[transition-state theory on r²SCAN+rVV10] a-SiO2 with a surface OH coverage of 4.1 per nm², reaction [C4H10O2Si]H* + Ru(EtCp)2 → [C4H10O2Si]Ru(EtCp)* + EtCpH (Ru(EtCp)2 = bis(ethylcyclopentadienyl)ruthenium) at a full inhibitor layer of butyltrihydroxysilane (bound by Si(nBu)(OH)3 + H* → SiC4H11O2* + H2O; 2.8 per nm²), less one molecule per cell,, 1.45 nm² cell, gas at 10 Pa (remark: not checked against measurements; an unconfirmed saddle; one patch of a glass that a learned potential made; the slab has a lower form; with estimated vibrations): log10 of the prefactor of the reaction from the adsorbed state in s⁻¹ (250 °C) = 11.1, log10 of the rate constant of the reaction from the adsorbed state in s⁻¹ (250 °C) = -8.9